Computed values

With r2SCAN+rVV10, we obtain for 121Sb Mössbauer spectroscopy of AsSb<sub>4</sub>Se<sub>3</sub>Y<sub>8</sub> [R-3m] an average Mössbauer isomer shift (IS) referenced to InSb of 1.65 mm/s.
Calculations on 121Sb Mössbauer spectroscopy of CoO<sub>8</sub>P<sub>2</sub>Sb [P-1] with DFT-r2SCAN yield an average Mössbauer isomer shift (IS) referenced to InSb of -0.29 mm/s.